Simulation summary

| Compound | Symmetry | Functional | Remark | Bulk modulus divided by modulus of rigidity | Speed of sound (longitudinal) [km/s] | S-wave velocity V_S [km/s] | Mean sound velocity v_m [km/s] | Debye temperature [K] | κ_min [W m⁻¹ K⁻¹] |
|---|---|---|---|---|---|---|---|---|---|
| InMn8Ta3 | P3m1 | DFT-r2SCAN | metallic, and in good metals electrons carry most of the heat | 1.08 | 4.69 | 3.02 | 3.31 | 406 | 1.0 |
| CrCs2H6Na | P-3m1 | DFT-r2SCAN | - | 1.59 | 2.69 | 1.57 | 1.75 | 193 | 0.45 |
| Ba3Bi2O16P4 | C2/c | DFT-r2SCAN | - | 2.24 | 4.18 | 2.21 | 2.47 | 300 | 0.79 |
| S5SiY2 | P21/c | DFT-r2SCAN | - | 2.15 | 5.58 | 2.99 | 3.34 | 360 | 0.84 |
| MoMnFeAl | F-43m | DFT-r2SCAN | - | 1.63 | 6.14 | 3.57 | 3.96 | 496 | 1.3 |
| C2Fe2Y | I4/mmm | DFT-r2SCAN | metallic, and in good metals electrons carry most of the heat | 1.89 | 6.74 | 3.76 | 4.18 | 556 | 1.6 |
| Mo3W | Cmcm | DFT-r2SCAN | metallic, and in good metals electrons carry most of the heat | 2.08 | 6.12 | 3.31 | 3.69 | 439 | 1.1 |
| Ni7Sc2 | P63/mmc | DFT-r2SCAN | metallic, and in good metals electrons carry most of the heat | 2.24 | 6.12 | 3.24 | 3.62 | 462 | 1.3 |